First-principles data

intermetallic Co3CuAl4 (P4/mmm), (110) surface, t_film = 10.0 Å by LDA -> work function φ 5.05 eV
chromium gallium hafnium selenide Cr3GaHfSe8 (R3m), point defect v_{Se}^{0} (next to 2 Cr and 1 Hf), supercell of 26 atoms by r²SCAN -> mean radial displacement of the defect's first coordination shell (positive outward) 0.178 Å, maximum host-atom displacement Δr_max 0.418 Å
AgBC4N4 (P-43m) by G0W0+BSE -> lowest direct exciton binding energy 1.847 eV, E_opt (first bright exciton) 5.922 eV, optical absorption threshold at 10 per micron 5.755 eV, R(589 nm) 4.955 %, index of refraction n for 589 nm light 1.573
In2GeSTe2 (P3m1), (11-20) surface, t_film = 8.3 Å by optPBE-vdW (remark: doubtful: it includes the strain energy of another functional's geometry) -> surface energy 0.20 J/m²
Ca2Pb4Te2Se3S (Pmmm) by r²SCAN -> electron effective mass 0.22 m0
scandium bismuth telluride Sc3BiTe2 (Immm) by PET-OMat-S (machine-learned potential) (remark: without LO-TO splitting) -> ω_max(Γ) 201 cm^-1
Bi3Se3O (P63/m), point defect H_{O}, site fraction 1/4 by PBEsol -> substitution energy E_sub 3.18 eV
Mg2ZnSnSe4 (I-42m) by PET-OMAD-S (machine-learned potential) -> elastic modulus C11 61.37 GPa, elastic modulus C12 42.85 GPa, elastic modulus C13 39.02 GPa, elastic modulus C33 39.75 GPa, elastic modulus C44 3.15 GPa, highest phonon frequency at q = 0 for the cell used in the calculation 264.2 cm^-1
zirconium cobalt silicide ZrCoSi (P21/m), (010) surface, t_film = 7.5 Å by PBEsol -> work function φ 4.26 eV
NiAgAl3 (R3m), (11-20) surface, 4.2 Å film by PBEsol -> work function φ 4.44 eV
SnGe4Si (P1) by LDA -> mean density of states in a window of roughly ±0.4 eV centred on E_F 0.064 states/eV per atom
intermetallic Mg2Rh (P-62m), point defect Ag_{Mg} (12-fold site), site fraction 1/18 by LDA -> mean density of states in a window of roughly ±0.4 eV centred on E_F 0.373 states/eV per atom
calcium tungsten oxide CaWO4 (I41/amd), (100) surface, t_film = 11.0 Å by r2SCAN+rVV10 -> surface energy 0.54 J/m²
CaIr2O6 (P-31m), (10-11) surface, 13.2 Å film by PBEsol -> mean density of states in a window of roughly ±0.2 eV centred on E_F 0.660 states/eV per atom, spin polarization near E_F 31.38 %, largest local magnetic moment (spin contribution) 0.542 μB
ZnCd5S2Te4 (P3m1), point defect v_{Te}^{0} (site 3 of 4), supercell of 48 atoms by r²SCAN -> mean radial displacement of the defect's first coordination shell (positive outward) -0.378 Å, maximum host-atom displacement Δr_max 0.649 Å
ordered K2Mg0.5Cd0.5Sn (P-6m2), (11-20) surface, t_film = 5.2 Å by HSE06 -> calculated minimum direct band gap 0.666 eV
ordered Ga0.2Al0.8As0.4Sb0.6 (Cm), point defect Sn_{Sb} (next to 4 Al), site fraction 1/18 by r²SCAN -> unit-cell parameter a 22.03 Å, lattice parameter b 4.189 Å, lattice parameter c 5.983 Å, average distance from the dopant site to its 4 nearest neighbors 2.637 Å, ΔV/V (per-atom volumes) -0.007 %
RuCo2Ni2Al5 (Cm), (11-20) surface, 8.1 Å film by HSE06 -> mean density of states in a window of roughly ±0.2 eV centred on E_F 0.204 states/eV per atom, spin polarization near E_F 4.23 %, largest local magnetic moment (spin contribution) 1.687 μB
intermetallic Pt7Pd (Fm-3m), point defect Al_{Pt} (next to 12 Pt), site fraction 1/28 by r2SCAN+SOC -> mean density of states in a window of roughly ±0.4 eV centred on E_F 1.247 states/eV per atom
CrSCl (Pmmn), free-standing 2D crystal, 1L by HSE06 -> largest local magnetic moment (spin contribution) 2.839 μB
intermetallic Pt5Au (P4/mmm), point defect Ni_{Pt} (site 3 of 3), 20% Ni doping by HSE06 -> mean density of states in a window of roughly ±0.4 eV centred on E_F 0.590 states/eV per atom, spin polarization near E_F -25.34 %, largest local magnetic moment (spin contribution) 1.351 μB
potassium titanium sulfide K2TiS3 (C2/c), point defect v_{Ti}^{0}, 24-atom supercell, referenced to the pure elements by AM05 (remark: doubtful: it includes the strain energy of another functional's geometry) -> defect formation enthalpy ΔH_f 5.62 eV
K2LaO6I (Fm-3m), neutral I interstitial, 40-atom cell, from the pure elements by r2SCAN+rVV10 (remark: doubtful: it includes the strain energy of another functional's geometry) -> defect formation enthalpy ΔH_f 6.25 eV
Pd3NiSe8 (C2/m), sheet, 1 layer by r²SCAN -> calculated electronic band gap 0.61 eV